Computed values

With DFT-r2SCAN, we obtain for a V$_{Ca}^{0}$ center in AsCaCu (space group P$\bar{6}$m2, hexagonal) (calculated in a cell of 24 atoms) a mean outward displacement of first-shell atoms from the defect site of -0.010 Å and a maximum host-atom displacement Δr$_{max}$ of 0.077 Å.
With DFT-r2SCAN, we obtain for a neutral Al-on-Ba antisite (14-fold site) in Ba4SrGaAl5 (space group P-6m2) (44-atom cell) a mean outward displacement of first-shell atoms from the defect site of -0.164 Å and a maximum host-atom displacement Δr$_{max}$ of 0.656 Å.
With DFT-r2SCAN, we obtain for a Hg$_{Zn}^{0}$ center (site 3 of 3) in ordered Hg$_{0.4}$Zn$_{0.6}$Se$_{0.4}$Te$_{0.6}$ (space group Cm, monoclinic) (calculated in a cell of 30 atoms) a mean outward displacement of first-shell atoms from the defect site of 0.159 Å and a maximum host-atom displacement Δr$_{max}$ of 0.163 Å.
Calculations on a V$_{Cd}^{0}$ center in CdCl$_{2}$O$_{2}$PbSr (space group Cm, monoclinic) (calculated in a cell of 28 atoms) with DFT-r2SCAN yield a mean outward displacement of first-shell atoms from the defect site of 0.028 Å and a maximum host-atom displacement Δr$_{max}$ of 0.253 Å.
Calculations on an Ag$_{Te}^{0}$ center (next to 1 Ag and 3 Pt) in Ag$_{3}$Pt$_{3}$Te$_{8}$ (space group R$\bar{3}$m, rhombohedral) (calculated in a cell of 28 atoms) with DFT-r2SCAN yield a mean outward displacement of first-shell atoms from the defect site of 0.124 Å and a maximum host-atom displacement Δr$_{max}$ of 0.303 Å.
With DFT-PBEsol, we obtain for a V$_{Cu}^{0}$ center in CsCu$_{4}$Se$_{3}$ (space group P4/mmm, tetragonal) (calculated in a cell of 32 atoms) a mean outward displacement of first-shell atoms from the defect site of -0.058 Å and a maximum host-atom displacement Δr$_{max}$ of 0.216 Å.
Calculations on a neutral V-on-W antisite in V3W (space group P4/mmm) (32-atom cell) with DFT-r2SCAN yield a mean outward displacement of first-shell atoms from the defect site of -0.016 Å and a maximum host-atom displacement Δr$_{max}$ of 0.038 Å.
With DFT-PBEsol, we obtain for a Se$_{S}^{0}$ center (site 1 of 3) in Ge$_{7}$S$_{3}$Se$_{4}$ (space group Cm, monoclinic) (calculated in a cell of 42 atoms) a mean outward displacement of first-shell atoms from the defect site of 0.057 Å and a maximum host-atom displacement Δr$_{max}$ of 0.094 Å.
With DFT-HSE06, we obtain for a V$_{Te}^{0}$ center (next to 3 Cd and 1 Hg) in Cd$_{5}$HgSe$_{4}$Te$_{2}$ (space group Cm, monoclinic) (calculated in a cell of 36 atoms) a mean outward displacement of first-shell atoms from the defect site of -0.238 Å and a maximum host-atom displacement Δr$_{max}$ of 1.782 Å.
With DFT-r2SCAN, we obtain for a Tl$_{Tc}^{0}$ center in Cl$_{6}$TcTl$_{2}$ (space group Fm$\bar{3}$m, cubic) (calculated in a cell of 36 atoms) a mean outward displacement of first-shell atoms from the defect site of 0.233 Å and a maximum host-atom displacement Δr$_{max}$ of 0.233 Å.
With DFT-r2SCAN, we obtain for a Se$_{S}^{0}$ center (next to 6 Cd) in Cd$_{2}$S$_{2}$SeSn (space group P3m1, trigonal) (calculated in a cell of 24 atoms) a mean outward displacement of first-shell atoms from the defect site of 0.046 Å and a maximum host-atom displacement Δr$_{max}$ of 0.051 Å.
With DFT-r2SCAN, we obtain for a Si$_{Ge}^{0}$ center (site 5 of 11) in ordered Sn$_{0.125}$Ge$_{0.6875}$Si$_{0.1875}$ (space group Pm, monoclinic) (calculated in a cell of 32 atoms) a mean outward displacement of first-shell atoms from the defect site of -0.035 Å and a maximum host-atom displacement Δr$_{max}$ of 0.043 Å.
With DFT-r2SCAN, we obtain for a neutral N vacancy (site 6 of 6) in ScGa2Al3N6 (space group P3m1) (36-atom cell) a mean outward displacement of first-shell atoms from the defect site of -0.061 Å and a maximum host-atom displacement Δr$_{max}$ of 0.085 Å.
Calculations on an Au$_{In}^{0}$ center in AgAuInPd (space group P4$_{2}$/mmc, tetragonal) (calculated in a cell of 32 atoms) with DFT-r2SCAN yield a mean outward displacement of first-shell atoms from the defect site of -0.006 Å and a maximum host-atom displacement Δr$_{max}$ of 0.051 Å.
With DFT-r2SCAN, we obtain for a v$_{Nb}^{0}$ center (site 1 of 2) in N$_{5}$Nb$_{3}$V$_{2}$ (space group P$\bar{6}$m2, hexagonal) (calculated in a cell of 40 atoms) a mean outward displacement of first-shell atoms from the defect site of 0.059 Å and a maximum host-atom displacement Δr$_{max}$ of 0.162 Å.
With DFT-PBEsol, we obtain for a Pd$_{Zn}^{0}$ center (next to 2 Fe, 8 Pd and 2 Zn) in FePd$_{6}$Zn$_{5}$ (space group C2/m, monoclinic) (calculated in a cell of 24 atoms) a mean outward displacement of first-shell atoms from the defect site of 0.016 Å and a maximum host-atom displacement Δr$_{max}$ of 0.139 Å.
With DFT-r2SCAN, we obtain for a V$_{As}^{0}$ center in AsBePSn (space group Cc, monoclinic) (calculated in a cell of 32 atoms) (remark: doubtful: a label or description may not fit the structure that was computed) a mean outward displacement of first-shell atoms from the defect site of 0.401 Å.
With DFT-r2SCAN, we obtain for a V$_{C}^{0}$ center in CNTaTi (space group R3m, rhombohedral) (calculated in a cell of 28 atoms) a mean outward displacement of first-shell atoms from the defect site of 0.100 Å and a maximum host-atom displacement Δr$_{max}$ of 0.148 Å.
With DFT-r2SCAN, we obtain for a V$_{Cu}^{0}$ center in Al$_{2}$CuNb (space group P4/mmm, tetragonal) (calculated in a cell of 32 atoms) a mean outward displacement of first-shell atoms from the defect site of 0.001 Å and a maximum host-atom displacement Δr$_{max}$ of 0.012 Å.
With DFT-r2SCAN, we obtain for a V$_{Ga}^{0}$ center (site 3 of 4) in As$_{7}$Ga$_{8}$N (space group R3, rhombohedral) (calculated in a cell of 32 atoms) a mean outward displacement of first-shell atoms from the defect site of -0.227 Å and a maximum host-atom displacement Δr$_{max}$ of 0.802 Å.
Calculations on a neutral Br vacancy (site 1 of 3) in MoBr4 (space group C2/m) (30-atom cell) with r2SCAN+rVV10 yield a mean outward displacement of first-shell atoms from the defect site of 0.445 Å and a maximum host-atom displacement Δr$_{max}$ of 0.541 Å.
With DFT-r2SCAN, we obtain for a neutral Al vacancy (site 1 of 2) in Al3B2As5 (space group I-4m2) (50-atom cell) a mean outward displacement of first-shell atoms from the defect site of -0.251 Å and a maximum host-atom displacement Δr$_{max}$ of 0.347 Å.
Calculations on a neutral H vacancy in NaAlH4 (space group I41/a) (60-atom cell) with DFT-r2SCAN yield a mean outward displacement of first-shell atoms from the defect site of -0.052 Å and a maximum host-atom displacement Δr$_{max}$ of 0.086 Å.
Calculations on a V$_{Ca}^{0}$ center in Ca$_{2}$O$_{4}$Pt (space group Cmmm, orthorhombic) (calculated in a cell of 28 atoms) with DFT-r2SCAN yield a mean outward displacement of first-shell atoms from the defect site of 0.119 Å and a maximum host-atom displacement Δr$_{max}$ of 0.241 Å.
Calculations on a V$_{F}^{0}$ center in F$_{6}$RhY (space group R$\bar{3}$, rhombohedral) (calculated in a cell of 32 atoms) with DFT-r2SCAN yield a mean outward displacement of first-shell atoms from the defect site of 0.075 Å and a maximum host-atom displacement Δr$_{max}$ of 0.388 Å.
With DFT-r2SCAN, we obtain for a V$_{Pt}^{0}$ center (site 3 of 5) in GaPd$_{3}$Pt$_{12}$ (space group P4/mmm, tetragonal) (calculated in a cell of 32 atoms) a mean outward displacement of first-shell atoms from the defect site of -0.032 Å and a maximum host-atom displacement Δr$_{max}$ of 0.056 Å.
Calculations on a neutral Rb vacancy in vacancy-ordered double perovskite Rb2ZrCl6 (space group Fm-3m) (36-atom cell) with DFT-r2SCAN yield a mean outward displacement of first-shell atoms from the defect site of 0.064 Å and a maximum host-atom displacement Δr$_{max}$ of 0.064 Å.
With DFT-r2SCAN, we obtain for a V$_{Cd}^{0}$ center (site 2 of 3) in Cd$_{3}$Hg$_{3}$S$_{5}$Te (space group P3m1, trigonal) (calculated in a cell of 36 atoms) a mean outward displacement of first-shell atoms from the defect site of -0.090 Å and a maximum host-atom displacement Δr$_{max}$ of 0.276 Å.
Calculations on a V$_{Cl}^{0}$ center in ClCuO$_{2}$Sr$_{2}$ (space group R$\bar{3}$m, rhombohedral) (calculated in a cell of 24 atoms) with DFT-r2SCAN yield a mean outward displacement of first-shell atoms from the defect site of -0.002 Å and a maximum host-atom displacement Δr$_{max}$ of 0.005 Å.
With DFT-r2SCAN, we obtain for a v$_{Nb}^{0}$ center in InNbV$_{4}$ (space group F$\bar{4}$3m, cubic) (calculated in a cell of 24 atoms) a mean outward displacement of first-shell atoms from the defect site of 0.023 Å and a maximum host-atom displacement Δr$_{max}$ of 0.037 Å.
Calculations on a V$_{Ge}^{0}$ center in FeGeRuTi (space group F$\bar{4}$3m, cubic) (calculated in a cell of 32 atoms) with DFT-r2SCAN (remark: doubtful) yield a mean outward displacement of first-shell atoms from the defect site of -0.053 Å and a maximum host-atom displacement Δr$_{max}$ of 0.071 Å.
Calculations on a neutral Sc vacancy (site 1 of 2) in Sc2GaAl3N6 (space group P3m1) (48-atom cell) with DFT-r2SCAN yield a mean outward displacement of first-shell atoms from the defect site of 0.074 Å and a maximum host-atom displacement Δr$_{max}$ of 0.089 Å.